Task: estimate the r2SCAN+rVV10 shifted to the HSE06 gap result for Ba2Ag2S3 in C2/m.
Answer: refractive index n at 8° from [100] (λ = 589 nm) 2.64, RI at 589 nm (along b) 2.67 and refractive index at 589 nm approximately along c* 2.72

Task: estimate the r2SCAN+rVV10 shifted to the HSE06 gap result for LaZnInSe3 in Pnma.
Answer: n (E ∥ a, λ = 589 nm) 3.28, RI at 589 nm (along b) 3.35 and real part of the refractive index for E ∥ c at 589 nm 3.33

Task: estimate the r2SCAN+U shifted to the HSE06 gap result for Sr₂FeO₄ in P2₁/c, No. 14.
Answer: refractive index at 589 nm approximately along c* 2.04, RI at 589 nm (along b) 2.18 and refractive index n at 7° from [100] (λ = 589 nm) 2.26

Task: estimate the r2SCAN shifted to the HSE06 gap result for LiBe2PH2 in P21/m.
Answer: refractive index at 28° from [001] at a wavelength of 589 nm 2.17, RI at 589 nm (along b) 2.34 and refractive index n at 55° from [100] (λ = 589 nm) 2.35